Calculated properties

We ran r2SCAN+SOC on the (100) face of PtPd4Bi (C2/m, #12) (9.3-Å-thick slab) and found that its work function is 4.84 eV.